Computed values

| formula | system | method | remark | energy relative to the mean of the two neighbouring charge states (positive if this form is never stable) [eV] |
|---|---|---|---|---|
| low-density a-InGaZnO<sub>4</sub> (ρ = 4.75 g/cm³) | O vacancy holding one H (charge 0; as H on metal; the missing O was bonded to 1 In, 1 Ga and 1 Zn; nearest metals Zn at 1.7 Å, Ga at 1.9 Å, In at 2.8 Å, Ga at 3.2 Å and Zn at 3.7 Å) | HSE06 | not checked against measurements; a learned potential made the glass; it may ionize in a larger cell | 0.23 |